First-principles data

With transition-state theory on r²SCAN+rVV10, we obtain for the reaction C4H10O3P* + H* → C4H10 + HO3P* at a full inhibitor layer of butylphosphonic acid (bound by BuPO3H2 + OH* → PC4H10O3* + H2O; 1.4 per nm²) on amorphous WO3 with 4.1 OH per nm² (a model of tungsten's native oxide) (1.46 nm² cell) (remark: this method missed its lab check on layers' densities and losses; a lower path may exist; one patch of a glass that a learned potential made; with estimated vibrations) a log10 of the forward-reaction A-factor (in 1/s) at 250 °C of 12.9 and a decadic logarithm of the rate constant for the forward step in s⁻¹ at 250 °C of -13.4.